amorphous phase of In-Ga-Zn-O with 2:1:3 cation stoichiometry, H that isn't a hydroxyl's at an O vacancy holding one H (charge 0; with one electron trapped on metals) by HSE06 on r²SCAN geometries (remark: not checked against measurements; a learned potential made the glass; such forms are almost never the stable ones; most sites may ionize in a larger cell; some sites aren't minima in HSE06; some sites have a separate and much higher structure than the next lower charge's) -> average isotropic ¹H HFCC for 10 sites 46 MHz, lowest ¹H A_iso among 10 sites 2.0 MHz, isotropic part of the ¹H hyperfine tensor (highest value among 10 sites) 124 MHz, SD (1σ) of ¹H a_iso over 10 sites 40 MHz